DFT results

Crystal	Symmetry	System	Functional	Remark	Result
MgTe	F-43m	(110) surface, 6.9 Å film	DFT (PBE)	-	IP 5.68 eV
Ge3SiO8	#5	Sb substituting for Ge (SbGe) (site 2 of 2), 1 out of 6	DFT (PBE)	doubtful: it includes the strain energy of another functional's geometry	substitutional energy 2.68 eV